First-principles data

[DFT-PBEsol] 6-atom Ir cluster on α-cristobalite SiO2(101) with 4.9 F per 100 Å², minimum-energy configuration found, non-reacted with the surface (remark: the same calculation in r2SCAN+rVV10 missed its lab check; rests on an intact structure that is metastable against reacting with the surface): excess energy per atom relative to the bulk metal = 3.59 eV, E_b/n relative to isolated gas-phase atoms (positive = bound) = 4.79 eV, energy cost of dividing into two surface-bound clusters with 4 and 2 atoms = 5.36 eV
[r2SCAN+rVV10] 3-atom Co cluster on the Pt(111) surface, minimum-energy configuration found, non-reacted with the surface (remark: this method missed its lab check; includes a change of the slab's own moment; the program warned about an electronic state; the reference is hcp Co, though this method puts fcc lower): excess energy per atom relative to the bulk metal = 0.55 eV